{"compound": "monoclinic Cd₂SiMoO₇", "space_group": "Cm", "system": "V_O[0] (site 5 of 5), 33-site supercell", "method": "HSE06@PBE", "theoretical maximum gap around the Fermi energy [eV]": 2.240, "theoretical HOMO-LUMO gap [eV]": 2.240}
{"compound": "monoclinic Sn₂GeSb₆S₃Te₉", "space_group": "Cm", "method": "rVV10", "enthalpy of formation [eV/atom]": -0.21}
{"compound": "rhombohedral BAlAsSb(112̄0) slab", "space_group": "R3m", "system": "thickness t = 7.7 Å", "method": "PBEsol", "conduction band minimum below the vacuum level [eV]": 4.45}
{"compound": "rock-salt BaS", "space_group": "Fm-3m", "system": "(110) surface, 11.4 Å film", "method": "PBE0@PBE", "theoretical energy band gap [eV]": 3.31, "experiment": "bulk BaS (rock salt, Fm-3m): band gap 3.8 eV (indirect)"}